{"compound": "O3Sr5", "space_group": "I4/mmm", "method": "r²SCAN", "theoretical density [g cm⁻³]": 4.15, "energy relative to the most stable decomposition products [meV atom⁻¹]": 143, "energy of cohesion [eV atom⁻¹]": 4.28, "N(E_F) [per eV per atom]": 0.09}
{"compound": "Co2Ge5Mn3", "space_group": "C2/m", "method": "r²SCAN", "theoretical density [g cm⁻³]": 7.44, "energy relative to the most stable decomposition products [meV atom⁻¹]": 102, "energy of cohesion [eV atom⁻¹]": 3.93, "N(E_F) [per eV per atom]": 0.47}
{"compound": "zinc-blende AsB", "lab value": "density = 5.22 g/cm³", "method": "r2SCAN+rVV10", "theoretical density [g cm⁻³]": 5.23, "energy relative to the most stable decomposition products [meV atom⁻¹]": 7, "energy of cohesion [eV atom⁻¹]": 4.80}
{"compound": "InO5TiY", "space_group": "C2/c", "method": "r²SCAN", "theoretical density [g cm⁻³]": 5.57, "energy relative to the most stable decomposition products [meV atom⁻¹]": 66, "energy of cohesion [eV atom⁻¹]": 6.20}